r2SCAN+SOC gives a Ta substitutional on Nb in tetragonal RhIr2Nb in P4/mmm (doped with 25% tantalum) (remark: doubtful: the k-mesh, or the interpolation on it, may be too coarse) a mean density of states in a window of roughly ±0.4 eV centred on E_F of 0.416 states/eV per atom.